DFT results

According to SevenNet-0 (machine-learned potential), TiPtAl5 (space group P4/mmm) (remark: without LO-TO splitting) has a highest phonon wavenumber at q = 0 (without LO–TO splitting) of 290 cm^-1. At the LDA level, CsYCdCl6 (space group P312) (remark: without LO-TO splitting) shows a highest phonon wavenumber at q = 0 (without LO–TO splitting) of 275 cm^-1. At the rigid-ion Morse (force field) level, CaZnO2 (space group P3121) (remark: without LO-TO splitting) shows a highest phonon wavenumber at q = 0 (without LO–TO splitting) of 710 cm^-1. According to r²SCAN, CoRuY₄ (space group No. 97) (remark: without LO-TO splitting) has a highest phonon wavenumber at q = 0 (without LO–TO splitting) of 182 cm^-1.